First-principles data

When SrPdGa<sub>2</sub> in No. 166 is calculated with r²SCAN, the free-carrier plasma frequency is 5.20 eV, the √⟨v_F²⟩ is 6.57 ×10⁵ m/s, the ρ<sub>0</sub> × λ is 13.4 ×10⁻¹⁶ Ω m², the lowest free-carrier plasma energy is 2.63 eV, the ħω_p (max) is 6.09 eV and the product of resistivity and electron mean free path along the most favourable axis is 10.3 ×10⁻¹⁶ Ω m².